With HSE06 on r2SCAN geometries, we obtain for an H atom (of a hydroxyl; nearest O at 0.972 and 2.15 Å; its O has In at 2.22 Å (which has 5 O), In at 2.23 Å (6 O), In at 2.41 Å (3 O)) at interstitial H (charge -1; as a hydroxyl; nearest metals In at 2.5 Å, In at 2.7 Å, Zn at 2.8 Å, In at 2.8 Å and In at 3.1 Å) in amorphous InGaZnO4 of low density (5.24 g/cm³) (remark: such values missed their lab check, which had only other elements; a learned potential made the glass; metals trap two of the electrons, and in HSE06 such forms are almost never as stable as charge +1; includes a lasting rearrangement of the glass) a ²H quadrupole coupling constant C_Q of 0.284 MHz and an EFG asymmetry parameter η of 0.04.